DFT results

At the DFT (PBEsol) level, ordered In₀.₂Ga₀.₈P (space group R3m, rhombohedral) (remark: without LO-TO splitting) shows a top zone-centre optical mode of 382 cm-1.
At the HSE06 hybrid DFT level, Rh (elemental rhodium) shows a density of states within about 0.2 eV of the Fermi energy of 0.847 states/eV per atom and a ⟨vF⟩ of 8.701 10⁵ m/s.